Computed values

compound, space group, case, theory, result, experiment
bismuth germanate, I-43d, -, DD-r2SCANH with spin-orbit coupling, computed energy band gap 5.4 eV, "band gap 4.1 eV (eulytite, 298 K, approximate value)"
Sr2Rh2Sb, C2/c, (20-1) surface, DFT (r2SCAN), E_vac − E_F 3.0 eV, -
Pb4Zr3TeO13, R3m, -, r2SCAN+rVV10, formation energy -2.4 eV per atom, -
Li2HgHfF8, I-4, -, hybrid DFT (HSE06), computed minimum direct band gap 6.30 eV, -
naquite (iron monosilicide), -, "(110) surface plane, no spin", DFT (r2SCAN), specific surface energy 2.8 J m-2, -
Hf5BN4, I4/m, -, r2SCAN+rVV10, elongation of the crystal's equilibrium form 1.03; flatness of the crystal's equilibrium form 1; mean surface energy of the equilibrium morphology 2.093 J m-2; 5 nm particle formation energy -1.567 eV per atom; sphericity of the Wulff shape 0.84, -
CuZn3InS5, Cm, -, DFT (r2SCAN), net magnetic moment μ 0.0 μ_B/atom, -
GaGe2Sb, I-42d, point defect H_{i}, "r2SCAN+rVV10, against HSE06's band edges", "deepest defect energy level (above the VBM or below the CBM, whichever is closer) 0.16 eV; donor ionization energy ΔE_D from the conduction band edge 0.25 eV; acceptor level above the VBM 0.16 eV; formation energy of interstitial H⁺ with the Fermi level at the valence band maximum 1.55 eV", -